DFT results

Task: estimate the HSE result for a monoclinic La3NTeSe(110) slab (P2_1/m) (11.4 Å thick film).
Answer: work function Φ 2.6 eV

Q: What does r²SCAN give for a rhombohedral In4CuPt2(11-20) slab (R-3m) (6.4 Å thick film)?
A: The work function Φ is 4.4 eV.

Task: estimate the DFT-LDA result for a rhombohedral CuNi(10-11) slab (R-3m) (8.5 Å thick film).
Answer: work function Φ 4.9 eV

Task: estimate the r²SCAN result for a cubic Zn2AgPd(110) slab (Fm-3m) (6.5 Å thick film).
Answer: work function Φ 4.6 eV

Task: estimate the r²SCAN result for a tetragonal AgPd2Sr2(100) slab (P4/mbm) (7.4 Å thick film).
Answer: work function Φ 2.5 eV

Q: What does MS-PBEl give for the (110) surface of MgLaCuZn (F-43m) (9.7 Å film)?
A: The work function Φ is 2.8 eV.

Q: What does v2-sregTM give for the (11-20) surface of YCuP (P-6m2) (9.7 Å film)?
A: The work function Φ is 3.7 eV.

Task: estimate the GGA-PBEsol result for a monoclinic SnAuPd4(110) slab (C2/m) (7.1 Å thick film).
Answer: work function Φ 4.9 eV

Q: What does r2SCAN+SOC give for a tetragonal Au3V(100) slab (P4/nmm) (4.7 Å thick film)?
A: The work function Φ is 4.6 eV.

Q: What does optB86b-vdW give for an orthorhombic PdNbSi(010) slab (Pnma) (9.4 Å thick film)?
A: The work function Φ is 4.6 eV.

Q: What does r2SCAN+rVV10 give for a tetragonal MgCa4(100) slab (I4/m) (9.6 Å thick film)?
A: The work function Φ is 2.8 eV.

Task: estimate the HSE result for the (10-11) surface of Co2Sb3 (R-3c) (5.2 Å film).
Answer: work function Φ 4.6 eV